Simulation summary

Task: estimate the r²SCAN-D4//ωB97X-D3(BJ) result for the product complex of the gas-phase ligand exchange Pt(CH3)2(cod) + BH3 → PtH(CH3)(cod) + BH2CH3 (singlet; cod: 1,5-cyclooctadiene) (remark: not checked against measurements).
Answer: relative enthalpy ΔH at 298 K (isolated reactants taken as zero) -143.8 kJ mol⁻¹

Q: What does transition-state theory on rev-vdW-DF2//r²SCAN+rVV10 (no better than guessing on published processes) give for the initial uptake of tetrakis(tert-butoxo)hafnium after the inhibitor (dimethylamino)trimethylsilane (100 Pa; a layer with a one-molecule gap in each cell wherever it stays) on clean Cu(111) surface versus an a-SiO2 surface with 4.1 OH groups per nm² (P_prec = 10 Pa) (remark: this method missed its lab check on sticking probabilities; first steps on ideal surfaces, not a film's selectivity; one patch of a glass that a learned potential made; the slab has a lower form; this approach missed its lab check on selectivity; uptake on SiO2 may be too high)?
A: The log10 uptake rate on Cu(111) minus log10 uptake rate on SiO2 at 150 °C is 5.3.

Q: What does r2SCAN meta-GGA give for an O vacancy near the interface of amorphous HfO2 on amorphous Al2O3 (3.1 Å into the amorphous Al2O3 from interface 2, at a site bonded to 3 Al) (remark: one site in one model; the defect moves or rebonds away from this site; not converged with the cell's size; a lower structure may be missing; the same calculation in HSE06 missed its lab check)?
A: The +2/0 trap level above the valence band edge of amorphous HfO2 is 3.18 eV.

Task: estimate the r²SCAN+rVV10 result for the reaction Mo(NtBu)2(NMe2)2 → Mo(NtBu)2(NMe2)* + NMe2* (Mo(NtBu)2(NMe2)2 = bis(tert-butylimido)bis(dimethylamido)molybdenum) at a full inhibitor layer of aniline (bound by aniline → C6H6N* + ½ H2; 4.5 per nm²) on TiN (100), bare (in-plane cell area 1.78 nm²) (remark: not checked against measurements; from a constrained structure, not a true saddle; its electronic state is in doubt).
Answer: energy barrier with respect to the adsorbed state 5.52 eV

Task: estimate the HSE06 hybrid DFT result for ullmannite-type PdSbS (r2SCAN-optimized geometry).
Answer: Sharvin conductance per unit area through the (001) plane 0.200 ×10¹⁵ S/m², Sharvin conductance per unit area through the (110) plane 0.191 ×10¹⁵ S/m² and Sharvin conductance per unit area through the (111) plane 0.189 ×10¹⁵ S/m²

Task: estimate the r²SCAN+rVV10//rev-vdW-DF2 result for the reaction 3/2 [RhCl3]2(g) + 7 SiH4(g) → Rh3Si4(s) + 3 SiHCl3(g) + 25/2 H2(g) (remark: this method missed its lab check, putting depositions too far uphill).
Answer: E_elec(products) − E_elec(reactants) -18.38 eV, reaction Gibbs energy at 200 °C with all gaseous species at partial pressures of 1 bar -21.82 eV, reaction Gibbs energy at 300 °C with all gaseous species at partial pressures of 1 bar -22.45 eV and reaction Gibbs energy at 400 °C with all gaseous species at partial pressures of 1 bar -23.12 eV

Task: estimate the RPBE//rev-vdW-DF2 result for AlH2(acac)* decomposition to AlH2* and acac* over Al/Rh-terminated RhAl(110) (acac: acetylacetonate) (remark: this method puts whole depositions too far uphill).
Answer: ΔE of reaction with adsorbates at infinite separation 2.36 eV

Task: estimate the r²SCAN-D4//ωB97X-D3(BJ) result for the gas-phase ion-pair formation e⁻ + NbEtF4 → NbF4⁻ + C2H5⁺ + e⁻ (remark: not checked against measurements).
Answer: thermodynamic energy threshold E_thr at 0 K 9.16 eV